Computed values

When Al substituting for Ga in Ti4GaSn (space group P-6m2) (1 in 6) is calculated with MACE-MPA-0 (machine-learned potential), the substitution energy is 0.26 eV. We ran r²SCAN+rVV10 on Pb incorporated on the Hg sublattice (Pb_Hg) in stannite Cu2HgGeS4 (space group I-42m) (1 in 4) and found that its substitution energy is 0.06 eV. We ran vdW-DF on Cd substituting for Mg in MgRhGa (space group P31m) (1 in 9) (remark: doubtful: it includes the strain energy of another functional's geometry) and found that its substitution energy is 0.65 eV. We ran hybrid DFT (HSE06) on Mo incorporated on the Ga sublattice (Mo_Ga) in wurtzite GaAs (space group P6_3mc) (1 in 18) and found that its substitution energy is 3.10 eV. When Al on a lattice site (Al_Ag) in cubic Ag (space group Fm-3m) (1 in 27) is calculated with DFT-PBEsol, the substitution energy is -0.30 eV. We ran MACE-MPA-0 (machine-learned potential) on I substituting for Te in Pt2Te (space group P63/mmc) (1 in 8) and found that its substitution energy is 1.10 eV. We ran DFT (LDA) on Pb incorporated on the Al sublattice (Pb_Al) (site 1 of 4) in monoclinic Ga4Al4N7P (space group Pm) (1 in 8) (remark: doubtful: it includes the strain energy of another functional's geometry) and found that its substitution energy is 5.38 eV. We ran DFT-PBEsol on Te incorporated on the I sublattice (Te_I) in triclinic NaH4O2I (space group P-1) (1 in 6) and found that its substitution energy is 2.58 eV. When Ta incorporated on the Nb sublattice (Ta_Nb) (site 1 of 2) in hexagonal HfNbN2 (space group P-6m2) (1 in 12) is calculated with hybrid DFT (HSE06), the substitution energy is 0.08 eV. When Bi incorporated on the In sublattice (Bi_In) in rock-salt InTe (1 in 16) is calculated with PET-OMat-S (machine-learned potential), the substitution energy is 0.45 eV. When I incorporated on the S sublattice (I_S) (site 1 of 3) in monoclinic ordered GaTe0.25S0.75 (space group Cm) (1 in 12) is calculated with DFT (LDA) (remark: doubtful: it includes the strain energy of another functional's geometry), the substitution energy is 1.56 eV. When Si substituting for Ge in SrMgIrGe2 (space group I-4m2) (1 in 10) is calculated with vdW-DF2 (remark: doubtful: it includes the strain energy of another functional's geometry), the substitution energy is -0.14 eV. When Lu substituting for Hf in tetragonal SrHfO3 (space group I4/mcm) (1 in 6) is calculated with DFT (r2SCAN), the substitution energy is 3.30 eV. We ran DFT (r2SCAN) on Sr substituting for Ba in BaGe6 (space group P21/m) (1 in 4) and found that its substitution energy is 0.37 eV. When Ga incorporated on the Ni sublattice (Ga_Ni) in L12 Ni3Sn (1 in 24) is calculated with DFT-PBEsol, the substitution energy is 0.09 eV. When Cu incorporated on the Zn sublattice (Cu_Zn) (site 4 of 4) in triclinic Hg2Zn4STe5 (space group P1) (1 in 12) is calculated with hybrid DFT (HSE06), the substitution energy is 1.57 eV. We ran DFT (r2SCAN) on Bi incorporated on the Se sublattice (Bi_Se) in rhombohedral ordered MgSe0.5Te0.5 (space group R3m) (1 in 16) and found that its substitution energy is 3.45 eV. When Ge substituting for Nb in Cu3Nb2O8 (space group P-1) (1 in 4) is calculated with DFT-PBEsol (remark: not the ground state), the substitution energy is 4.62 eV. We ran DFT (r2SCAN) on Bi incorporated on the Ti sublattice (Bi_Ti) in MAX-phase Ti2GaC (1 in 16) and found that its substitution energy is 5.47 eV. We ran optB88-vdW on Nb incorporated on the Zr sublattice (Nb_Zr) (next to 3 Ir and 4 P) in triclinic Zr2IrP (space group P-1) (1 in 16) (remark: doubtful: it includes the strain energy of another functional's geometry) and found that its substitution energy is 1.05 eV. When Au incorporated on the Ir sublattice (Au_Ir) in cubic MgScIrNi (space group F-43m) (1 in 8) is calculated with DFT-PBEsol, the substitution energy is 0.09 eV. When Mn incorporated on the Fe sublattice (Mn_Fe) in monoclinic KFeSe2 (space group C2/c) (1 in 8) is calculated with PET-OMat-S (machine-learned potential), the substitution energy is -0.50 eV. We ran DFT (LDA) on Si incorporated on the C sublattice (Si_C) (site 2 of 3) in monoclinic Zr7C3N4 (space group Cm) (1 in 9) (remark: doubtful: it includes the strain energy of another functional's geometry) and found that its substitution energy is 3.24 eV. We ran hybrid DFT (HSE06) on P substituting for N in chalcopyrite ZnSnN2 (space group I-42d) (1 in 16) (remark: doubtful: it includes the strain energy of another functional's geometry) and found that its substitution energy is 0.79 eV. We ran PET-OMat-S+D3(BJ) (machine-learned potential) on As incorporated on the Ga sublattice (As_Ga) in chalcopyrite CuGaSe2 (1 in 8) and found that its substitution energy is 2.12 eV. We ran AM05 on Bi incorporated on the Nb sublattice (Bi_Nb) in trigonal NbSi4C5 (space group P3m1) (1 in 7) (remark: doubtful: it includes the strain energy of another functional's geometry) and found that its substitution energy is 3.16 eV. We ran LAK on Be incorporated on the Mg sublattice (Be_Mg) (4-fold site) in tetragonal Mg3BN3 (space group P4/mmm) (1 in 12) (remark: doubtful: it includes the strain energy of another functional's geometry) and found that its substitution energy is 0.90 eV. We ran DFT (r2SCAN) on Co incorporated on the Al sublattice (Co_Al) in delafossite CuAlO2 (space group R-3m) (1 in 16) and found that its substitution energy is 4.64 eV. We ran r²SCAN+rVV10 on Ni incorporated on the Pd sublattice (Ni_Pd) in trigonal Zr3PtPd2Al3 (space group P31m) (1 in 6) and found that its substitution energy is 0.39 eV. When Ge incorporated on the Ga sublattice (Ge_Ga) in orthorhombic ordered Ga0.25Al0.75P0.5As0.5 (space group Cmm2) (1 in 4) is calculated with PET-OMat-S (machine-learned potential), the substitution energy is 1.02 eV. We ran DFT (r2SCAN) on Y substituting for Ba (site 1 of 2) in Ba2ZnO3 (space group C2/c) (1 in 8) and found that its substitution energy is 0.33 eV. We ran DFT (r2SCAN) on As substituting for Te (site 4 of 4) in Pb7SSe2Te4 (space group P1) (1 in 8) (remark: doubtful: it includes the strain energy of another functional's geometry) and found that its substitution energy is 1.32 eV.